First-principles data

With PBEsol, we obtain for O diffusion along the coincidence interface of Mo(110) with TiN(001) (matched at 12:10 surface cells, rotated by 26.2°, TiN strained by -1.9% and -4.1%) (remark: the same calculation in r2SCAN missed its lab check; an idealized interface) a migration barrier of the interstitial O (along [-111]) of 1.38 eV and a migration barrier of the interstitial O (along [1-12]) of 1.38 eV. Calculations on O diffusion along the coincidence interface of Rh(111) with N-terminated wurtzite AlN(000-1) (matched at 4:3 surface cells, rotated by 30°, AlN strained by -0.1% and -0.1%) with r2SCAN (remark: this method missed its lab check; an idealized interface; metastable, as the host can rebuild around the defect) yield a migration barrier of the interstitial O (along [-101]) of 1.00 eV and a migration barrier of the interstitial O (along [1-21]) of 1.00 eV. With PBEsol, we obtain for O impurity diffusion in bulk bcc-W (remark: the same calculation in r2SCAN missed its lab check) a migration barrier of the interstitial O of 0.20 eV. Calculations on O diffusion in the Σ9 symmetric tilt grain boundary of fcc Au with (221) boundary plane and [1-10] tilt axis with RPBE (remark: the same calculation in r2SCAN missed its lab check) yield a migration barrier of the interstitial O (along [1-10]) of 0.20 eV and a migration barrier of the interstitial O (along [11-4]) of 0.62 eV.